Crystal; Space group; System; Functional; Remark; Result
Mg6TiO8; Fm-3m; Ga substituting for Mg, 1 in 24; MS-B86bl; -; "net spin moment of the cell 1.002 μB; largest spin moment on one atom 0.380 μB"
NiCa2N2; No. 139; indium incorporated on the nickel sublattice, 1 in every 6 substituted; DFT (LDA); doubtful; net spin moment of the cell 1.096 μB
VNaCs2Cl6; No. 225; tellurium incorporated on the chlorine sublattice, 8.33% Te substitution; hybrid DFT (HSE06); -; "net spin moment of the cell 3 μB; largest spin moment on one atom 1.898 μB"
Ba4N2FBr; No. 166; carbon incorporated on the nitrogen sublattice, 1 in every 8 substituted; DFT (PBEsol); -; "net spin moment of the cell 1 μB; largest spin moment on one atom 0.623 μB"
GaIn5TeSe5; No. 156; neutral indium monovacancy (site 1 of 5), calculated in a cell of 36 atoms; rVV10; doubtful; "net spin moment of the cell 0.490 μB; largest spin moment on one atom 0.099 μB"
BeZnI4; I222; Cu substituting for Zn, 1 in 8; DFT (LDA); -; "net spin moment of the cell 1 μB; largest spin moment on one atom 0.323 μB"
BaO3; No. 41; phosphorus incorporated on the oxygen sublattice (5-fold site), 16.7% P substitution; DFT (PBEsol); -; "net spin moment of the cell 0.967 μB; largest spin moment on one atom 0.113 μB"
PdSe2O5; No. 15; indium incorporated on the selenium sublattice, 1 in every 8 substituted; rVV10; -; "net spin moment of the cell 1 μB; largest spin moment on one atom 0.300 μB"
scheelite-type MoSrO4; No. 88; zinc incorporated on the molybdenum sublattice, 1 in every 8 substituted; DFT (PBEsol); -; "net spin moment of the cell 4 μB; largest spin moment on one atom 0.740 μB"
VRbP2S7; No. 5; neutral native phosphorus interstitial, calculated in a cell of 33 atoms; r2SCAN+D3(BJ)-ATM; -; "net spin moment of the cell 5 μB; largest spin moment on one atom 1.781 μB"
alpha-Ga4GeO8; No. 12; phosphorus incorporated on the oxygen sublattice (next to 1 Ga and 2 Ge), 1 in every 24 substituted; DFT (r2SCAN); -; "net spin moment of the cell 1 μB; largest spin moment on one atom 0.442 μB"
OsBa2H6; No. 225; neutral osmium monovacancy, calculated in a cell of 36 atoms; DFT (LDA); -; "net spin moment of the cell 2 μB; largest spin moment on one atom 0.457 μB"
Cs2RbGaF6; Fm-3m; Se substituting for F, 1 in 18; DFT (LDA); -; "net spin moment of the cell 1 μB; largest spin moment on one atom 0.919 μB"
bandylite (H4CuBO4Cl); -; neutral chlorine on the copper site, calculated in a cell of 44 atoms; PBEsol+U; doubtful; net spin moment of the cell 4 μB
ScLa3O6; No. 36; hydrogen incorporated on the oxygen sublattice (site 1 of 4), 1 in every 24 substituted; hybrid DFT (HSE06); -; "net spin moment of the cell 1 μB; largest spin moment on one atom 0.139 μB"
diamond (C); -; substitutional selenium, 1 in every 54 substituted; DFT (r2SCAN); doubtful: the moment doesn't fit the electron count, so bands are partly filled on this k-mesh; "net spin moment of the cell 0.545 μB; largest spin moment on one atom 0.086 μB"
Cu2HgI4; P-42m; neutral H interstitial, 28-atom cell; GAM; -; "net spin moment of the cell 1 μB; largest spin moment on one atom 0.193 μB"
K3NiO2; P41212; neutral K vacancy (4-fold site), 24-atom cell; vdW-DF-C09; -; "net spin moment of the cell 5 μB; largest spin moment on one atom 0.889 μB"
Mg4KSb3; No. 123; silver incorporated on the magnesium sublattice, 1 in every 16 substituted; HLE17; doubtful; "net spin moment of the cell 0.241 μB; largest spin moment on one atom 0.055 μB"
willemite-II Si3N4; No. 220; neutral silicon monovacancy, calculated in a cell of 28 atoms; DFT (LDA); -; "net spin moment of the cell 4 μB; largest spin moment on one atom 0.517 μB"
Ta2CuO6; No. 71; silver incorporated on the copper sublattice (site 2 of 2), 1 in every 4 substituted; WC; doubtful: the cells may be in different spin or electronic states, so their differences needn't come from the stated change; "net spin moment of the cell 0.028 μB; largest spin moment on one atom 0.532 μB"
VBa2N3; No. 63; sulfur incorporated on the nitrogen sublattice (6-fold site), 1 in every 18 substituted; TASK; -; "net spin moment of the cell 1 μB; largest spin moment on one atom 0.378 μB"
BeK4As2; No. 166; neutral beryllium on the arsenic site, calculated in a cell of 49 atoms; mTASK; -; "net spin moment of the cell 3 μB; largest spin moment on one atom 0.504 μB"
GeS2; I-42d; In substituting for Ge, 1 in 16; hybrid DFT (HSE06); doubtful; net spin moment of the cell 1 μB
Au3ScO6; No. 2; lead incorporated on the gold sublattice (site 2 of 3), 4.76% Pb substitution; DFT (PBEsol); -; "net spin moment of the cell 1 μB; largest spin moment on one atom 0.129 μB"
zinc blende SiGe; No. 216; sodium incorporated on the silicon sublattice, 1 in every 27 substituted; vdW-DF-cx; doubtful; net spin moment of the cell 0.999 μB
Cu2SrO2; No. 141; rhodium incorporated on the copper sublattice, 1 in every 12 substituted; r2SCAN+D3(BJ); doubtful; "net spin moment of the cell 2 μB; largest spin moment on one atom 0.917 μB"
VWTa2S8; No. 187; bromine incorporated on the sulfur sublattice (site 4 of 4), 1 in every 24 substituted; r2SCAN+rVV10; doubtful; net spin moment of the cell 4.843 μB
MnKF3; No. 62; cadmium incorporated on the manganese sublattice, 1 in every 8 substituted; PBEsol+U; not the ground state; "net spin moment of the cell 35 μB; largest spin moment on one atom 4.678 μB"
Ca2Al2O5; Ima2; Na substituting for Al (4-fold site), 1 in 8; DFT (PBEsol); doubtful: the moment doesn't fit the electron count, so bands are partly filled on this k-mesh; "net spin moment of the cell 1.778 μB; largest spin moment on one atom 0.340 μB"
Mg6S5Se; No. 12; arsenic incorporated on the sulfur sublattice (site 2 of 3), 1 in every 20 substituted; DFT (r2SCAN); -; "net spin moment of the cell 1 μB; largest spin moment on one atom 0.416 μB"
TaZrHfS6; No. 156; chromium incorporated on the tantalum sublattice, 1 in every 4 substituted; hybrid DFT (HSE06); doubtful; net spin moment of the cell 3.81 μB